Simulation summary

Within TPSS, Rb2Au2HfS4 (C222) is found to have a computed VBM–CBM gap of 1.10 eV.
Sc3InS6 (R3) was studied in GW (G₀W₀@HSE06), where its computed VBM–CBM gap equals 2.98 eV.
MnPtNi4 (Cmmm) (-1.5% uniaxial strain along [100]) was studied in HSE12s, where its computed VBM–CBM gap equals 0.00 eV.
Experimentally, unstrained GaAs (sphalerite, F-43m) has a band gap of 1.43 eV (at Γ). Within HSE06, zinc-blende GaAs (F-43m) (+0.75% shear strain between [110] and [001]) is found to have a computed VBM–CBM gap of 1.36 eV.
As measured, unstrained Ta2AlC (211 MAX phase, P63/mmc) has a band gap of 0 eV (a metal, no gap). Within HSE06, Ta2AlC (R3m) (on the lattice of Ta2InC) is found to have a computed VBM–CBM gap of 0.00 eV.
Within optB88-vdW, La2Pd2Sn (Immm) is found to have a computed VBM–CBM gap of 0.00 eV.
BaIrNiCu (R3m) was studied in HISS, where its computed VBM–CBM gap equals 0.00 eV.
Y3ScP4 (Pm-3m) was studied in vdW-DF3-opt1, where its computed VBM–CBM gap equals 0.00 eV.
BaSrFe2S6 (Fm-3m) was studied in PBEsol, where its computed VBM–CBM gap equals 0.00 eV.
Within HSE06, TiMo2NbC2 (Pm) is found to have a computed VBM–CBM gap of 0.00 eV.
Within GW (G₀W₀@HSE06), Cs2AgTlCl4F2 (I4/mmm) is found to have a computed VBM–CBM gap of 2.27 eV.
CaPbTe2 (P4/mmm) (in the CaSnTe2 lattice) was studied in ωB97X, where its computed VBM–CBM gap equals 5.04 eV.
ScCdNi4 (F-43m) was studied in LDA, where its computed VBM–CBM gap equals 0.00 eV.
Within HSE06, Pb4Cd2S3Se3 (C2/m) is found to have a computed VBM–CBM gap of 0.95 eV.
BaSrHf3S8 (Cm) was studied in M08-HX, where its computed VBM–CBM gap equals 4.90 eV.
TiCoSi (P4/nmm) (at 15 GPa) was studied in PBEsol, where its computed VBM–CBM gap equals 0.00 eV.